First-principles data

Ag2SiS3 (10-1) [P2_1/c] deposited on ZnO (0001)A [P6_3mc]
functional: r²SCAN+rVV10 with HSE06 band edges
valence offset (film less substrate): 1.71 eV
conduction offset (film less substrate): 1.70 eV

FeAl3Si2 (001) [Pbcn]/WC (10-10) [P-6m2] junction
functional: r²SCAN+rVV10
work of separation: 3.45 J/m²
shortest distance across: 1.95 Å
contact potential: -0.991 eV

Fm-3m TiN(100) on P-3m1 Rb2PtC2(10-10)
functional: r²SCAN+rVV10 with HSE06 band edges
remark: this method failed a lab check: a barrier's change between two metals on one substrate
electron barrier: 1.24 eV
hole barrier: 0.244 eV

WSe2 (0001) [P6_3/mmc] deposited on BP (110) [F-43m], lattice match 3
functional: r²SCAN+rVV10 with HSE06 band edges
valence offset (film less substrate): 0.970 eV
conduction offset (film less substrate): 0.435 eV